Co(acac)3 adsorbed on Co(0001), acac: acetylacetonate by detailed balance with unit sticking on rev-vdW-DF2 (remark: this method missed its lab check on binding energies) -> desorption rate constant at 200 °C, log10(k/s⁻¹) -7.3, desorption rate constant at 300 °C, log10(k/s⁻¹) -2.3, desorption rate constant at 400 °C, log10(k/s⁻¹) 1.2
SiCl4 adsorbed on Ni(111) by detailed balance with unit sticking on r2SCAN+rVV10//rev-vdW-DF2 (remark: the same calculation in rev-vdW-DF2 missed its lab check on binding energies) -> desorption rate constant at 200 °C, log10(k/s⁻¹) 10.2, desorption rate constant at 300 °C, log10(k/s⁻¹) 11.1, desorption rate constant at 400 °C, log10(k/s⁻¹) 11.6
Al(Me-amd)(CH3)2 adsorbed on Al-terminated Ni2Al3(10-11), Me-amd: N,N'-dimethylacetamidinate by detailed balance with unit sticking on r2SCAN+rVV10//rev-vdW-DF2 (remark: the same calculation in rev-vdW-DF2 missed its lab check on binding energies) -> desorption rate constant at 200 °C, log10(k/s⁻¹) -3.9, desorption rate constant at 300 °C, log10(k/s⁻¹) 0.5, desorption rate constant at 400 °C, log10(k/s⁻¹) 3.6
Al(CH3)BrCl at Al-terminated ZrAl3(110) (D0₂₃ phase) by detailed balance with unit sticking on optB88-vdW//rev-vdW-DF2 (remark: the same calculation in rev-vdW-DF2 missed its lab check on binding energies) -> desorption rate constant at 200 °C, log10(k/s⁻¹) -3.0, desorption rate constant at 300 °C, log10(k/s⁻¹) 0.5, desorption rate constant at 400 °C, log10(k/s⁻¹) 2.9
IrF4 adsorbed on Ir(100) by detailed balance with unit sticking on optB88-vdW//rev-vdW-DF2 (remark: the same calculation in rev-vdW-DF2 missed its lab check on binding energies) -> desorption rate constant at 200 °C, log10(k/s⁻¹) -15.5, desorption rate constant at 300 °C, log10(k/s⁻¹) -9.8, desorption rate constant at 400 °C, log10(k/s⁻¹) -5.8
MoBr4 adsorbed on Si-terminated Mo5Si3(110) by detailed balance with unit sticking on optB88-vdW//rev-vdW-DF2 (remark: the same calculation in rev-vdW-DF2 missed its lab check on binding energies; some starts fell apart, so it may be short-lived) -> desorption rate constant at 200 °C, log10(k/s⁻¹) -14.2, desorption rate constant at 300 °C, log10(k/s⁻¹) -8.6, desorption rate constant at 400 °C, log10(k/s⁻¹) -4.7
CH3C(CH2)OH/W(110) adsorption system by detailed balance with unit sticking on r2SCAN+rVV10//rev-vdW-DF2 (remark: the same calculation in rev-vdW-DF2 missed its lab check on binding energies) -> desorption rate constant at 200 °C, log10(k/s⁻¹) -7.1, desorption rate constant at 300 °C, log10(k/s⁻¹) -2.7, desorption rate constant at 400 °C, log10(k/s⁻¹) 0.4
W((CH3)3CN)2(N(CH3)2)2 adsorbed on Si-terminated tetragonal WSi2(112) by detailed balance with unit sticking on optB88-vdW//rev-vdW-DF2 (remark: the same calculation in rev-vdW-DF2 missed its lab check on binding energies) -> desorption rate constant at 200 °C, log10(k/s⁻¹) -10.3, desorption rate constant at 300 °C, log10(k/s⁻¹) -4.4, desorption rate constant at 400 °C, log10(k/s⁻¹) -0.4
adsorbed CH3CH(CH3)NH2 on the Al/Cu-terminated (001) facet of the η2 phase of CuAl (lattice parameters a > c > b) by detailed balance with unit sticking on RPBE//rev-vdW-DF2 (remark: the same calculation in rev-vdW-DF2 missed its lab check on binding energies) -> desorption rate constant at 200 °C, log10(k/s⁻¹) 10.4, desorption rate constant at 300 °C, log10(k/s⁻¹) 11.5, desorption rate constant at 400 °C, log10(k/s⁻¹) 12.2
Al(pentane-2,4-dionato)(CH3)2 adsorbate on RuAl(110) with mixed Al/Ru termination, acac: acetylacetonate by detailed balance with unit sticking on rev-vdW-DF2 (remark: this method missed its lab check on binding energies) -> desorption rate constant at 200 °C, log10(k/s⁻¹) -5.0, desorption rate constant at 300 °C, log10(k/s⁻¹) -0.5, desorption rate constant at 400 °C, log10(k/s⁻¹) 2.6
C5H6 on the Al-terminated NiAl(100) surface by detailed balance with unit sticking on r2SCAN+rVV10//rev-vdW-DF2 (remark: the same calculation in rev-vdW-DF2 missed its lab check on binding energies) -> desorption rate constant at 200 °C, log10(k/s⁻¹) -11.1, desorption rate constant at 300 °C, log10(k/s⁻¹) -5.9, desorption rate constant at 400 °C, log10(k/s⁻¹) -2.3
SiI3OC(CH3)(CHC(CH3)(O)) adsorbed on Ni/Si-terminated NiSi(010) (axes b < a < c) by detailed balance with unit sticking on optB88-vdW//rev-vdW-DF2 (remark: the same calculation in rev-vdW-DF2 missed its lab check on binding energies; a lower, chelated state may have been missed) -> desorption rate constant at 200 °C, log10(k/s⁻¹) -9.6, desorption rate constant at 300 °C, log10(k/s⁻¹) -4.3, desorption rate constant at 400 °C, log10(k/s⁻¹) -0.6
Al(N(CH3)2)2(Me-amd) adsorbed on Al/Cu-terminated θ-CuAl2(101), Me-amd: N,N'-dimethylacetamidinate by detailed balance with unit sticking on optB88-vdW//rev-vdW-DF2 (remark: the same calculation in rev-vdW-DF2 missed its lab check on binding energies) -> desorption rate constant at 200 °C, log10(k/s⁻¹) -1.6, desorption rate constant at 300 °C, log10(k/s⁻¹) 2.6, desorption rate constant at 400 °C, log10(k/s⁻¹) 5.5
SiH2Br2 on Si-terminated ZrSi2(021) (cell axes c < a < b) by detailed balance with unit sticking on optB88-vdW//rev-vdW-DF2 (remark: the same calculation in rev-vdW-DF2 missed its lab check on binding energies) -> desorption rate constant at 200 °C, log10(k/s⁻¹) 11.0, desorption rate constant at 300 °C, log10(k/s⁻¹) 12.0, desorption rate constant at 400 °C, log10(k/s⁻¹) 12.6
C2H4/Rh(100) adsorption system by detailed balance with unit sticking on rev-vdW-DF2 (remark: this method missed its lab check on binding energies) -> desorption rate constant at 200 °C, log10(k/s⁻¹) 1.3, desorption rate constant at 300 °C, log10(k/s⁻¹) 3.9, desorption rate constant at 400 °C, log10(k/s⁻¹) 5.6
PH3 adsorbed on the Si-terminated (10-11) surface of hexagonal MoSi2 by detailed balance with unit sticking on rev-vdW-DF2 (remark: this method missed its lab check on binding energies) -> desorption rate constant at 200 °C, log10(k/s⁻¹) 6.7, desorption rate constant at 300 °C, log10(k/s⁻¹) 8.4, desorption rate constant at 400 °C, log10(k/s⁻¹) 9.5
Ti(CH3)Cl3 adsorbed on Si/Ti-terminated Ti5Si3(0001) by detailed balance with unit sticking on RPBE//rev-vdW-DF2 (remark: the same calculation in rev-vdW-DF2 missed its lab check on binding energies; the program warned about an electronic state; some starts fell apart, so it may be short-lived) -> desorption rate constant at 200 °C, log10(k/s⁻¹) 4.5, desorption rate constant at 300 °C, log10(k/s⁻¹) 6.9, desorption rate constant at 400 °C, log10(k/s⁻¹) 8.5
Ti(CH3CH(CH3)O)4 adsorbed on Si/Ti-terminated C54-TiSi2(131) (axes a < b < c) by detailed balance with unit sticking on optB88-vdW//rev-vdW-DF2 (remark: the same calculation in rev-vdW-DF2 missed its lab check on binding energies) -> desorption rate constant at 200 °C, log10(k/s⁻¹) -20.4, desorption rate constant at 300 °C, log10(k/s⁻¹) -13.1, desorption rate constant at 400 °C, log10(k/s⁻¹) -8.0
N,N′-dimethylacetamidine on CoSi2(110) terminated by both Co and Si, HMe-amd: N,N'-dimethylacetamidine by detailed balance with unit sticking on r2SCAN+rVV10//rev-vdW-DF2 (remark: the same calculation in rev-vdW-DF2 missed its lab check on binding energies) -> desorption rate constant at 200 °C, log10(k/s⁻¹) -2.1, desorption rate constant at 300 °C, log10(k/s⁻¹) 1.7, desorption rate constant at 400 °C, log10(k/s⁻¹) 4.3
Al(C2H5)2I* on Al-terminated Al3Ta(110) by detailed balance with unit sticking on r2SCAN+rVV10//rev-vdW-DF2 (remark: the same calculation in rev-vdW-DF2 missed its lab check on binding energies; some starts fell apart, so it may be short-lived) -> desorption rate constant at 200 °C, log10(k/s⁻¹) -1.9, desorption rate constant at 300 °C, log10(k/s⁻¹) 1.5
cyclo[CH(SiI3)CHCHCHCH] adsorbed on Si-terminated HfSi(210) (axes b < c < a) by detailed balance with unit sticking on rev-vdW-DF2 (remark: this method missed its lab check on binding energies) -> desorption rate constant at 200 °C, log10(k/s⁻¹) -8.5, desorption rate constant at 300 °C, log10(k/s⁻¹) -3.8, desorption rate constant at 400 °C, log10(k/s⁻¹) -0.5
SiH(CH3)3 adsorbed on Pt(111) by detailed balance with unit sticking on optB88-vdW//rev-vdW-DF2 (remark: the same calculation in rev-vdW-DF2 missed its lab check on binding energies) -> desorption rate constant at 200 °C, log10(k/s⁻¹) 8.7, desorption rate constant at 300 °C, log10(k/s⁻¹) 9.8, desorption rate constant at 400 °C, log10(k/s⁻¹) 10.6
Mo(PhEt)2 adsorbed on Mo(111), PhEt: ethylbenzene by detailed balance with unit sticking on rev-vdW-DF2 (remark: this method missed its lab check on binding energies; an adsorbate's ring lies on the surface, and has nearly left its metal; some starts fell apart, so it may be short-lived) -> desorption rate constant at 200 °C, log10(k/s⁻¹) -10.8, desorption rate constant at 300 °C, log10(k/s⁻¹) -5.8, desorption rate constant at 400 °C, log10(k/s⁻¹) -2.3